Crystal	Space group	Case	Theory	Remark	Result
Pd3IrSc4	P4/mmm	-	GGA-PBEsol	-	resistivity from phonons at 300 K (along c) 13.16 μΩ cm; electron-phonon coupling constant λ 0.302; electrons' mean free path at 300 K 8.268 nm
ZnCaSi	P4/nmm	-	GGA-PBEsol	doubtful	resistivity from phonons at 300 K (along c) 162.1 μΩ cm
CuZnZr	P-6m2	-	r²SCAN	doubtful	resistivity from phonons at 300 K (along c) 25.30 μΩ cm
Zr4C2SbS	P-6m2	-	GGA-PBEsol	doubtful	resistivity from phonons at 300 K (along c) 47.69 μΩ cm
Cu4Ni2Y	I4/mmm	same cell size and shape as YNi2Zn4	r²SCAN	-	resistivity from phonons at 300 K (along c) 34.16 μΩ cm; electron-phonon coupling constant λ 0.241; electrons' mean free path at 300 K 9.111 nm
VTa4C2N3	P3m1	-	GGA-PBEsol	doubtful	resistivity from phonons at 300 K (along c) 349.0 μΩ cm
Sr2NiCuSb2	P-6m2	-	r²SCAN	doubtful	resistivity from phonons at 300 K (along c) 675.0 μΩ cm
RuYP	P-62m	-	r²SCAN	doubtful	resistivity from phonons at 300 K (along c) 10.96 μΩ cm
ScHfB4	P6/mmm	-	r²SCAN	doubtful: two programs disagree under PBEsol	resistivity from phonons at 300 K (along c) 8.058 μΩ cm
T′-phase lanthanum cuprate	-	biaxially strained by +2% in the (001) plane, cell otherwise fixed	GGA-PBEsol	doubtful	resistivity from phonons at 300 K (along c) 43980 μΩ cm